Computed values

w-aluminium nitride, Fe-for-Al substitution (Fe_Al), charge -1, spin 2, about Cs symmetry, nucleus: Al with 4 N at 1.84 to 1.91 Å, 3.11 Å from the atom with the most spin, mean of 2 alike
functional: HSE06
remark: the isotropic part lacks core polarization
principal ²⁷Al hyperfine coupling of smallest magnitude: 1.16 MHz
²⁷Al principal hyperfine constant Aii (middle in magnitude): 1.44 MHz
largest-magnitude principal component of A(²⁷Al): 3.07 MHz